Simulation summary

With r2SCAN, we obtain for Pd13Cu3S7 (space group No. 160) a density of 8.44 g/cm³, an energy above competing phases of 1 meV/atom, a cohesive energy of 4.05 eV/atom and a states at Fermi level of 0.21 per eV per atom.
Calculations on NaGaCl4 (space group P212121) with r2SCAN yield a density of 2.49 g/cm³, an energy above competing phases of -61 meV/atom and a cohesive energy of 3.16 eV/atom.
Calculations on In3Te4 (space group R-3m) with r2SCAN+rVV10 yield a density of 5.73 g/cm³, an energy above competing phases of 80 meV/atom, a cohesive energy of 2.91 eV/atom and a states at Fermi level of 0.56 per eV per atom.
With r2SCAN, we obtain for CaNiSi (space group P21/c) a density of 3.79 g/cm³, an energy above competing phases of -5 meV/atom, a cohesive energy of 4.40 eV/atom and a states at Fermi level of 0.29 per eV per atom.
With BEEF-vdW, we obtain for InPt5 (space group No. 65) a density of 18.15 g/cm³, an energy above competing phases of 4 meV/atom and a states at Fermi level of 1.12 per eV per atom.
Calculations on V2Ca2SrO8 (space group No. 148) with r2SCAN+U yield a density of 3.89 g/cm³ and an energy above competing phases of -22 meV/atom.
Calculations on In5Ba2As5 (space group No. 62) with r2SCAN+rVV10 yield a density of 5.98 g/cm³, an energy above competing phases of -5 meV/atom and a cohesive energy of 3.49 eV/atom.
Calculations on Hg4SeS3 (space group No. 31) with r2SCAN+rVV10 yield a density of 7.68 g/cm³, an energy above competing phases of 42 meV/atom, a cohesive energy of 2.07 eV/atom and a states at Fermi level of 0.00 per eV per atom.
With r2SCAN, we obtain for Ag2HgGeTe2S2 (space group C2) a density of 6.19 g/cm³, an energy above competing phases of 43 meV/atom and a cohesive energy of 2.75 eV/atom.
Calculations on In2ScSe4 (space group No. 166) with r2SCAN+rVV10 yield a density of 5.12 g/cm³, an energy above competing phases of 107 meV/atom, a cohesive energy of 3.93 eV/atom and a states at Fermi level of 0.53 per eV per atom.
With HSE06, we obtain for W8Al15PdO48 (space group No. 5) a density of 6.79 g/cm³ and an energy above competing phases of 86 meV/atom.
Calculations on VTa8Tm7C16 (space group No. 2) with r2SCAN yield a density of 12.01 g/cm³, an energy above competing phases of 37 meV/atom and a states at Fermi level of 0.21 per eV per atom.